Computed values

- Al4Si4AsP3 (space group Cm): SOGGA (remark: doubtful: it includes the strain energy of another functional's geometry) ΔE<sub>mix</sub> vs. P3m1 AlSiP and P3m1 AlSiAs 0.132 meV atom⁻¹